Simulation summary

Compound & Symmetry & Case & expt. & Theory & Remark & Result \\
\hline
zinc-blende ZnSe & #216 & under biaxial strain of +1% in the (111) plane & - & DFT-PBE & - & energy relative to the unstrained cell 1.532 meV/atom; mean in-plane stress, positive in tension 1.143 GPa \\
InAlO3 & R3c & - & - & SevenNet-0 (machine-learned potential) & - & volume 10.6 Å³ per atom \\
tetragonal chromium(III) nitride & #139 & under biaxial strain of +0.5% in the (001) plane & unstrained CrN (B1, Fm-3m): density = 6.1 g/cm³ (X-ray density) & DFT-PBEsol & - & lattice constant a 2.899 Å; lattice constant c 4.054 Å; density 6.436 g/cm³; mean distance to the nearest neighbour 2.027 Å; shortest distance from Cr to its first shell of neighbours 2.027 Å; longest distance from Cr to its first shell of neighbours 2.050 Å \\
rock-salt titanium(III) nitride & #225 & under biaxial strain of -1.5% in the (110) plane & - & MEAM (force field) & - & lowest optical phonon at the zone centre (negative if imaginary) 543.5 cm⁻¹ \\
rhombohedral ordered InP0.25As0.75 & #160 & - & - & DFT-PBEsol & - & volume 27.5 Å³ per atom \\
monoclinic lanthanum yttrium lutetium oxide LaYLu2O6 & #6 & uniaxially strained by +2% along [100], zero transverse strain & - & DFT-PBEsol & - & hole mass (harmonic mean over directions) 1.067 m_e; energy relative to the unstrained cell 2.610 meV/atom; uniaxial stress, positive in tension 3.381 GPa \\
tetragonal perovskite barium metatitanate & - & uniaxially strained by -4.5% along [001], zero transverse strain & BaTiO3 (P4mm): electron mass = 6.5 m_e (n-type) & GLLB-SC & - & electron effective mass 0.82 electron masses \\
rhombohedral intermetallic TaNbMn2Ru4 & #166 & under biaxial strain of -1% in the (0001) plane & - & MACE-MPA-0 (machine-learned potential) & - & energy relative to the unstrained cell 4.152 meV/atom; mean in-plane stress, positive in tension -4.517 GPa \\
tetragonal GeHfN8Si4 & #82 & - & - & PET-MAD-S 1.6 (machine-learned potential) & - & volume 10.7 Å³ per atom \\
tetragonal lithium lead niobium oxide Li2PbNb2O7 & #139 & - & - & DFT-PBEsol & - & theoretical band gap 1.52 eV \\
orthorhombic As2GaIn2N & #44 & - & - & PW91 & - & theoretical band gap 0.00 eV \\
monoclinic GeNi3PtSi3 & #6 & - & - & PET-OMat-S (machine-learned potential) & without LO-TO splitting & highest zone-center phonon 406 cm⁻¹ \\
monoclinic Cd6Hg2MgTe10Zn & #6 & under biaxial strain of -1% in the (001) plane & - & DFT-PBE & - & theoretical smallest direct gap 0.287 eV \\
orthorhombic indium oxide bromide & #59 & uniaxially strained by +4.5% along [010], zero transverse strain & - & vdW-DF-cx & - & lowest optical phonon at the zone centre (negative if imaginary) 45.74 cm⁻¹ \\
WAg & Pm-3m & at 4 GPa & - & rev-vdW-DF2 & - & volume 16.2 Å³ per atom \\
monoclinic lithium yttrium vanadium oxide Li4YVO6 & #5 & - & - & DFT-PBE & - & volume 9.8 Å³ per atom \\
trigonal intermetallic RuIrCo & #156 & -1% strain applied along the [11-20] axis & - & DFT-PBEsol & - & volume 12.7 Å³ per atom \\
orthorhombic lead(II) zirconate & #63 & +1.6% strain applied along the [100] axis & - & DFT-r2SCAN & - & theoretical smallest direct gap 2.589 eV \\
CsK & Pm-3m & -3% biaxial strain in the (001) plane, other dimensions held & - & LAK & - & density of states within about 0.2 eV of the Fermi level 0.876 states/eV per atom; mean Fermi velocity 4.604 10⁵ m/s; energy relative to the unstrained cell 3.844 meV/atom; mean in-plane stress, positive in tension -0.178 GPa \\
SnSiO4 & Cmmm & +1.6% biaxial strain in the (100) plane, other dimensions held & - & DFT-PBE & - & theoretical band gap 1.43 eV \\
orthorhombic indium aluminum phosphide InAl2P3 & #36 & under biaxial strain of -1.5% in the (001) plane & - & HSE06@PBE & doubtful: the k-points may have missed a band edge, or a crossing of bands & theoretical band gap 2.57 eV \\
rhombohedral Hf5N8Si & #166 & P = 10 GPa & - & DFT-PBEsol & - & electron effective mass 0.32 electron masses \\
Cr3AlB4 & Pmmm & +3% uniaxial strain along [010], other dimensions held & - & DFT-r2SCAN & - & density of states within about 0.2 eV of the Fermi level 0.432 states/eV per atom \\
ReSeTe & - & sheet & - & DFT-PBEsol & doubtful & work function 3.53 eV \\
hexagonal MoS2Te2W & #187 & under biaxial strain of +3% in the (0001) plane & - & PBE+D3(BJ) & - & lattice constant a 3.416 Å; lattice constant c 12.70 Å; density 7.751 g/cm³; mean distance to the nearest neighbour 2.590 Å; shortest distance from W to its first shell of neighbours 2.713 Å; longest distance from W to its first shell of neighbours 2.713 Å \\
MnFeCoNi5 & Pmm2 & - & - & WC & - & density of states within about 0.2 eV of the Fermi level 0.774 states/eV per atom; spin polarisation near the Fermi level -21.33 %; largest spin moment on one atom 3.014 μB \\
ZnO & F-43m & -1.5% biaxial strain in the (111) plane & - & PET-OMat-S (machine-learned potential) & - & energy relative to the unstrained cell 3.959 meV/atom; mean in-plane stress, positive in tension -3.473 GPa \\
rhombohedral Bi3SbTe6 & #160 & - & - & PBE+D3(BJ) & - & volume 33.1 Å³ per atom \\
triclinic Cl8I3Sb & #2 & - & - & PBE+D3(BJ) & doubtful & electron effective mass 2.72 electron masses \\
cubic ordered Al0.75In0.25P & #215 & - & - & DFT-PBEsol & - & lowest optical phonon at the zone centre (negative if imaginary) 91.20 cm⁻¹ \\
triclinic Ge2HfN4O2Si & #1 & +1% strain applied along the [010] axis & - & DFT-PBE & - & electron effective mass 0.44 electron masses \\
trigonal Cd3Se2Te4Zn3 & #156 & +3% strain applied along the [1-100] axis & - & HSE06@PBE & - & theoretical band gap 0.77 eV \\